Calculated properties

We ran r²SCAN on a Zn atom (bonded to 4 O; to 5 O without the defect; 3.61 Å from the defect) at interstitial H (charge -1; as a hydroxyl; nearest metals Ga at 2.4 Å, In at 2.6 Å, In at 2.8 Å, Ga at 2.8 Å and In at 2.8 Å) in amorphous InGaZnO₄ with a low mass density of 5.53 g cm⁻³ (remark: not checked against measurements; a learned potential made the glass; the structure isn't a minimum in HSE06; metals trap two of the electrons, and in HSE06 such forms are almost never as stable as charge +1; includes a lasting rearrangement of the glass; without the cell's charged background, about 0.2 eV higher per unit of positive charge; with the core hole its sign may differ) and found that its initial-state Zn 1s core-level shift (CLS) from the mean Zn binding energy in the defect-free film is -0.38 eV and its defect-induced initial-state shift in the Zn 1s binding energy of the same atom is 0.00 eV.